Computed values

OOH adsorbed on a Ru(0001) slab already carrying 1.9 chd per nm², 1.59 nm² cell, chd: 1,3-cyclohexadiene by rev-vdW-DF2 (remark: an adsorbed state may be short-lived) → shortest adsorbate-to-substrate O–Ru bond distance 1.96 Å, length of the O–O bond in the adsorbed state 1.48 Å, d_O–H of the adsorbed species 0.99 Å